fluorite CeO2, Pt substitutional on Ce (Pt_{Ce}) by HSE06 → distance from the Pt atom to its nearest neighbour, O (charge +6) 1.91 Å, displacement of the Pt atom from the lattice site (charge +6) 0.54 Å, distance from the Pt atom to its nearest neighbour, O (charge +2) 1.95 Å, displacement of the Pt atom from the lattice site (charge +2) 0.26 Å, distance from the Pt atom to its nearest neighbour, O (charge 0) 2.06 Å, displacement of the Pt atom from the lattice site (charge 0) 0.00 Å
α-quartz GeO2 (P3121), Pt on Ge's site by DD-RSH-CAM → distance from the Pt atom to its nearest neighbour, O (charge +4) 1.91 Å, displacement of the Pt atom from the lattice site (charge +4) 2.02 Å, distance from the Pt atom to its nearest neighbour, O (charge +2) 1.87 Å, displacement of the Pt atom from the lattice site (charge +2) 1.19 Å, distance from the Pt atom to its nearest neighbour, O (charge 0) 1.90 Å, displacement of the Pt atom from the lattice site (charge 0) 0.12 Å
rhombohedral BaTiO3 (R3m), Pt on Ba's site by DD-RSH-CAM (remark: this charge state isn't settled) → distance from the Pt atom to its nearest neighbour, O (charge +1) 1.92 Å, displacement of the Pt atom from the lattice site (charge +1) 1.42 Å, distance from the Pt atom to its nearest neighbour, O (charge 0) 2.02 Å, displacement of the Pt atom from the lattice site (charge 0) 1.57 Å
wurtzite BeO (P63mc), Pt on Be's site by r2SCAN → distance from the Pt atom to its nearest neighbour, O (charge +3) 1.89 Å, displacement of the Pt atom from the lattice site (charge +3) 0.30 Å, distance from the Pt atom to its nearest neighbour, O (charge +1) 1.97 Å, displacement of the Pt atom from the lattice site (charge +1) 0.32 Å, distance from the Pt atom to its nearest neighbour, O (charge -1) 2.08 Å, displacement of the Pt atom from the lattice site (charge -1) 0.10 Å
HfZrO4 (P21, no. 4), Pt substitutional on Hf (Pt_{Hf}), chemically ordered alloy by DD-RSH-CAM → distance from the Pt atom to its nearest neighbour, O (charge -1) 2.01 Å, displacement of the Pt atom from the lattice site (charge -1) 0.30 Å, distance from the Pt atom to its nearest neighbour, O (charge -2) 1.97 Å, displacement of the Pt atom from the lattice site (charge -2) 0.92 Å, distance from the Pt atom to its nearest neighbour, O (charge -4) 2.00 Å, displacement of the Pt atom from the lattice site (charge -4) 1.26 Å
ferroelectric LiTaO3 (R3c), Pt on Li's site by HSE06 → distance from the Pt atom to its nearest neighbour, O (charge +6) 1.92 Å, displacement of the Pt atom from the lattice site (charge +6) 0.34 Å, distance from the Pt atom to its nearest neighbour, O (charge +5) 1.90 Å, displacement of the Pt atom from the lattice site (charge +5) 0.31 Å, distance from the Pt atom to its nearest neighbour, O (charge +4) 1.92 Å, displacement of the Pt atom from the lattice site (charge +4) 0.30 Å